Relaxed structures from a DFT study of the gas-phase ligand exchange AlHF2 + AlH3 → AlH2F + AlH2F

They can include metastable forms and fragments. Learned potentials proposed many of the starting structures.

The products' complex (2 Al, 2 F and 4 H atoms, singlet), relaxed in ωB97X-D3(BJ):
8
pbc="F F F"
Al 1.316 0.056 0.463
F -0.118 1.166 0.193
F 0.117 -1.167 -0.19
H 2.416 0.345 -0.622
Al -1.316 -0.056 -0.463
H 1.52 -0.173 2.005
H -2.42 -0.345 0.618
H -1.514 0.174 -2.005

The reactants' complex (2 Al, 2 F and 4 H atoms, singlet), relaxed in ωB97X-D3(BJ):
8
pbc="F F F"
Al 0.876 -0.204 0.843
F 0.527 -1.148 2.145
F 2.362 0.47 0.636
H -0.361 0.952 0.579
Al -0.939 0.219 -0.903
H -2.31 -0.483 -0.593
H 0.338 -0.941 -0.607
H -0.493 1.134 -2.1
